DFT results

CO-precovered Ru(0001) (3.9 CO per nm²) with adsorbed HF, periodic surface cell of 1.02 square nanometres | RPBE//rev-vdW-DF2 (remark: the same calculation in rev-vdW-DF2 missed its lab check on clean surfaces; it binds differently on the clean surface) | weakening of adsorption relative to the clean surface (positive if weaker): 0.09 eV
CO-precovered Mo(110) (10.7 CO per nm²) with adsorbed CO₂, periodic surface cell of 1.12 square nanometres | optB88-vdW//rev-vdW-DF2 (remark: the same calculation in rev-vdW-DF2 missed its lab check on clean surfaces; it binds differently on the clean surface) | weakening of adsorption relative to the clean surface (positive if weaker): 1.35 eV